{"formula": "gaseous BEt", "case": "name: ethylboron", "xc": "binary-encounter-Bethe (BEB) theory on G0W0 levels//ωB97X-D3(BJ)", "remark": "this method missed its lab check", "peak total electron-impact ionization cross section [Å²]": 8.15}
{"formula": "gaseous CF3CHO", "case": "name: trifluoroacetaldehyde", "xc": "binary-encounter-Bethe (BEB) theory on G0W0 levels//ωB97X-D3(BJ)", "remark": "this method missed its lab check", "peak total electron-impact ionization cross section [Å²]": 8.19}
{"formula": "gaseous Mg(vinyl)Cl", "case": "name: chloro(vinyl)magnesium", "xc": "binary-encounter-Bethe (BEB) theory on Hartree-Fock orbitals with an ωB97M-V threshold", "remark": "this method missed its lab check", "peak total electron-impact ionization cross section [Å²]": 11.0}
{"formula": "gaseous RhBr(CO)", "case": "name: bromo(carbonyl)rhodium", "xc": "binary-encounter-Bethe (BEB) theory on G0W0 levels//ωB97X-D3(BJ)", "remark": "not checked against measurements", "peak total electron-impact ionization cross section [Å²]": 13.3, "electron energy at the peak of the ionization cross section [eV]": 72}
{"formula": "gaseous Zn(Me-amd)2", "case": "name: bis(N,N'-dimethylacetamidinato)zinc", "xc": "binary-encounter-Bethe (BEB) theory on G0W0 levels//ωB97X-D3(BJ)", "remark": "this method missed its lab check", "peak total electron-impact ionization cross section [Å²]": 34.5}
{"formula": "gaseous RhF2", "case": "name: rhodium difluoride", "xc": "binary-encounter-Bethe (BEB) theory on G0W0 levels//ωB97X-D3(BJ)", "remark": "not checked against measurements", "peak total electron-impact ionization cross section [Å²]": 7.81, "electron energy at the peak of the ionization cross section [eV]": 101}
{"formula": "gaseous SnMe2Br", "case": "name: bromodimethyltin", "xc": "binary-encounter-Bethe (BEB) theory on Hartree-Fock orbitals with an ωB97M-V threshold", "remark": "this method missed its lab check", "peak total electron-impact ionization cross section [Å²]": 14.1}
{"formula": "gaseous RhF(OH)", "case": "name: fluoro(hydroxo)rhodium", "xc": "binary-encounter-Bethe (BEB) theory on G0W0 levels//ωB97X-D3(BJ)", "remark": "not checked against measurements", "peak total electron-impact ionization cross section [Å²]": 9.08, "electron energy at the peak of the ionization cross section [eV]": 92}
{"formula": "gaseous AuCl(PF3)", "case": "name: chloro(trifluorophosphine)gold", "xc": "binary-encounter-Bethe (BEB) theory on G0W0 levels//ωB97X-D3(BJ)", "remark": "not checked against measurements", "peak total electron-impact ionization cross section [Å²]": 15.1, "electron energy at the peak of the ionization cross section [eV]": 86}
{"formula": "gaseous SbMe2(NEt2)", "case": "name: (diethylamido)dimethylantimony", "xc": "binary-encounter-Bethe (BEB) theory on G0W0 levels//ωB97X-D3(BJ)", "remark": "this method missed its lab check", "peak total electron-impact ionization cross section [Å²]": 26.2}
{"formula": "gaseous OsI3", "case": "name: osmium triiodide", "xc": "binary-encounter-Bethe (BEB) theory on G0W0 levels//ωB97X-D3(BJ)", "remark": "not checked against measurements", "peak total electron-impact ionization cross section [Å²]": 23.1, "electron energy at the peak of the ionization cross section [eV]": 55}
{"formula": "gaseous ZnCl2(C2H4)", "case": "name: dichloro(ethylene)zinc", "xc": "binary-encounter-Bethe (BEB) theory on G0W0 levels//ωB97X-D3(BJ)", "remark": "this method missed its lab check", "peak total electron-impact ionization cross section [Å²]": 14.7}
{"formula": "gaseous TiCl3(StBu)", "case": "name: (tert-butanethiolato)trichlorotitanium", "xc": "binary-encounter-Bethe (BEB) theory on G0W0 levels//ωB97X-D3(BJ)", "remark": "not checked against measurements", "peak total electron-impact ionization cross section [Å²]": 28.9, "electron energy at the peak of the ionization cross section [eV]": 70}
{"formula": "gaseous LuBr3", "case": "name: lutetium tribromide", "xc": "binary-encounter-Bethe (BEB) theory on G0W0 levels//ωB97X-D3(BJ)", "remark": "not checked against measurements", "peak total electron-impact ionization cross section [Å²]": 16.7, "electron energy at the peak of the ionization cross section [eV]": 64}
{"formula": "gaseous VMe", "case": "name: methylvanadium", "xc": "binary-encounter-Bethe (BEB) theory on G0W0 levels//ωB97X-D3(BJ)", "remark": "not checked against measurements", "peak total electron-impact ionization cross section [Å²]": 8.96, "electron energy at the peak of the ionization cross section [eV]": 66}
{"formula": "gaseous Si(NHSiMe3)", "case": "name: (trimethylsilylamido)silicon", "xc": "binary-encounter-Bethe (BEB) theory on Hartree-Fock orbitals with an ωB97M-V threshold", "remark": "this method missed its lab check", "peak total electron-impact ionization cross section [Å²]": 17.8}
{"formula": "gaseous Al(OiPr)3", "case": "name: triisopropoxoaluminium", "xc": "binary-encounter-Bethe (BEB) theory on G0W0 levels//ωB97X-D3(BJ)", "remark": "this method missed its lab check", "peak total electron-impact ionization cross section [Å²]": 34.2}
{"formula": "gaseous Zn(vinyl)2", "case": "name: divinylzinc", "xc": "binary-encounter-Bethe (BEB) theory on Hartree-Fock orbitals with an ωB97M-V threshold", "remark": "this method missed its lab check", "peak total electron-impact ionization cross section [Å²]": 12.6}
{"formula": "gaseous As(NMe2)2", "case": "name: bis(dimethylamido)arsenic", "xc": "binary-encounter-Bethe (BEB) theory on Hartree-Fock orbitals with an ωB97M-V threshold", "remark": "this method missed its lab check", "peak total electron-impact ionization cross section [Å²]": 19.3}
{"formula": "gaseous GeCl4(NMe3)", "case": "name: tetrachloro(trimethylamine)germanium", "xc": "binary-encounter-Bethe (BEB) theory on Hartree-Fock orbitals with an ωB97M-V threshold", "remark": "this method missed its lab check", "peak total electron-impact ionization cross section [Å²]": 25.0}
{"formula": "gaseous ScCp2Br", "case": "name: bromobis(cyclopentadienyl)scandium", "xc": "binary-encounter-Bethe (BEB) theory on G0W0 levels//ωB97X-D3(BJ)", "remark": "not checked against measurements", "peak total electron-impact ionization cross section [Å²]": 32.2, "electron energy at the peak of the ionization cross section [eV]": 68}
{"formula": "gaseous ZrCl2(NEt2)", "case": "name: dichloro(diethylamido)zirconium", "xc": "binary-encounter-Bethe (BEB) theory on G0W0 levels//ωB97X-D3(BJ)", "remark": "not checked against measurements", "peak total electron-impact ionization cross section [Å²]": 25.9, "electron energy at the peak of the ionization cross section [eV]": 70}
{"formula": "gaseous GaMe2(OH)", "case": "name: hydroxodimethylgallium", "xc": "binary-encounter-Bethe (BEB) theory on Hartree-Fock orbitals with an ωB97M-V threshold", "remark": "this method missed its lab check", "peak total electron-impact ionization cross section [Å²]": 10.4}
{"formula": "gaseous SrCl2", "case": "name: strontium dichloride", "xc": "binary-encounter-Bethe (BEB) theory on G0W0 levels//ωB97X-D3(BJ)", "remark": "this method missed its lab check", "peak total electron-impact ionization cross section [Å²]": 11.6}